First-principles data

| crystal | method | remark | ΔE‡_fwd relative to the local minimum adjoining the TS on the reactant side [eV] | reverse barrier from the local minimum just after the transition state [eV] |
|---|---|---|---|---|
| scission of surface-bound CHCHCCH into surface-bound C₂H₂ and CHC on Mo(110) | non-spin-polarized r2SCAN+rVV10//rev-vdW-DF2 | the same calculation in rev-vdW-DF2 missed its lab check; these minima needn't be the lowest | 0.307 | 0.282 |
| the reaction SiF2(CH3)2* → SiF2CH3* + CH3* on W(110) | non-spin-polarized r2SCAN+rVV10//rev-vdW-DF2 in VASP | the same calculation in rev-vdW-DF2 missed its lab check; these minima needn't be the lowest | 0.501 | 1.124 |
| elementary step CH₂C* + * → CH₂* + C* on Rh(111) | non-spin-polarized r2SCAN+rVV10//rev-vdW-DF2 in VASP | the same calculation in rev-vdW-DF2 missed its lab check; these minima needn't be the lowest | 1.560 | 0.989 |
| the reaction cyclo[CCCHCHCHCH]* → CCHCHCHCHC* on Ru(10-15) | non-spin-polarized r2SCAN+rVV10//rev-vdW-DF2 in VASP | the same calculation in rev-vdW-DF2 missed its lab check; these minima needn't be the lowest | 0.538 | 1.293 |